We ran RPBE//r2SCAN+rVV10 on the etch step *Ga + *NH2 + HF(g) + HF(g) → *Ga-F + HF(g) + NH3(g) (HF turning NH2 into NH3, with a second HF as the proton's relay) on GaN(0001) surface with 3/4 ML NH2 and 1/4 ML NH3 atop the surface Ga atoms (simulation cell with a 1.05 nm² cross-section parallel to the surface) (remark: not checked against measurements; a barrierless path may exist; a higher saddle may lie on the way; the polar slab has an unscreened field; the saddle covers only a later part of the step; the saddle covers only part of the step) and found that its reverse barrier from the adsorbed products is 0.04 eV.